First-principles data

Task: estimate the DFT (r2SCAN) result for orthorhombic Ge4 Hf1 Ni4 Zr2 in Immm (uniaxial [100] strain of +1%, laterally clamped).
Answer: density of states N(E) averaged over approximately E_F ± 0.4 eV 0.406 states/eV per atom, strain energy per atom 1.347 meV atom⁻¹ and uniaxial stress (tension positive) 2.845 GPa

Q: What does TM give for tetragonal B1 Ru6 Sc1 Ti1 in I4̄m2?
A: The density of states N(E) averaged over approximately E_F ± 0.4 eV is 1.200 states/eV per atom.

Q: What does r2SCAN+rVV10 give for Zn7CuO8 in P4/mmm?
A: The density of states N(E) averaged over approximately E_F ± 0.4 eV is 0.070 states/eV per atom, the spin polarization near the Fermi level is -80.57 % and the largest single-site spin moment (m_max) is 0.646 Bohr magnetons.

Q: What does DFT (r2SCAN) give for tetragonal Fe2 In1 Si1 in P4/mmm (spin-unpolarized)?
A: The density of states N(E) averaged over approximately E_F ± 0.4 eV is 1.082 states/eV per atom and the energy difference E − E(FM start) is 189.7 meV per Fe atom.

Task: estimate the DFT (r2SCAN) result for orthorhombic Co1 Fe2 Ge8 Ni1 in Immm.
Answer: density of states N(E) averaged over approximately E_F ± 0.4 eV 0.270 states/eV per atom, spin polarization near the Fermi level 32.50 % and largest single-site spin moment (m_max) 1.066 Bohr magnetons

Q: What does rSCAN give for cubic Nb1 Pd1 Se1 in P2₁3 (using the PdSbSe cell parameters)?
A: The density of states N(E) averaged over approximately E_F ± 0.4 eV is 1.065 states/eV per atom.

Task: estimate the DFT (r2SCAN) result for Hf2MoCo6Al3 in P4/mmm (on the lattice of Ti2MoCo6Al3).
Answer: density of states N(E) averaged over approximately E_F ± 0.4 eV 0.469 states/eV per atom, spin polarization near the Fermi level 22.07 % and largest single-site spin moment (m_max) 1.242 Bohr magnetons

Task: estimate the DFT-PBEsol result for Cr2TiW2N5 in P3m1 (P3m1 order with 5% unlike pairs).
Answer: density of states N(E) averaged over approximately E_F ± 0.4 eV 0.584 states/eV per atom, spin polarization near the Fermi level 6.41 %, largest single-site spin moment (m_max) 0.800 Bohr magnetons and relative energy taking the P3m1 atomic ordering with 10% unlike-species pairs as zero -18.62 meV atom⁻¹

Q: What does DFT-PBEsol give for orthorhombic Hg3 Ni6 Ta1 V2 in Cmmm?
A: The density of states N(E) averaged over approximately E_F ± 0.4 eV is 0.953 states/eV per atom, the Hill shear modulus is 55.46 GPa, the E_Hill is 150.1 GPa, the Hill-averaged Poisson ratio is 0.353, the v_L (polycrystal) is 4.432 km s⁻¹ and the isotropic aggregate V_S is 2.114 km s⁻¹.

Task: estimate the HISS result for orthorhombic Fe2 Pd3 Pt3 in Fmmm.
Answer: density of states N(E) averaged over approximately E_F ± 0.4 eV 0.432 states/eV per atom, spin polarization near the Fermi level -17.99 % and largest single-site spin moment (m_max) 4.018 Bohr magnetons

Q: What does hybrid DFT (HSE06) give for cubic Al3 Fe2 Ga1 in Fd3̄m (using the Fe₂Al₃Si cell parameters)?
A: The density of states N(E) averaged over approximately E_F ± 0.4 eV is 0.320 states/eV per atom.

Q: What does DFT-PBEsol give for orthorhombic Co2 La2 Mg1 in Cmmm (collinear AFM, moments changing sign from one (001) plane to the next)?
A: The density of states N(E) averaged over approximately E_F ± 0.4 eV is 1.095 states/eV per atom, the largest single-site spin moment (m_max) is 0.869 Bohr magnetons and the total energy with respect to the ferromagnetically initialised solution is -2.01 meV per Co atom.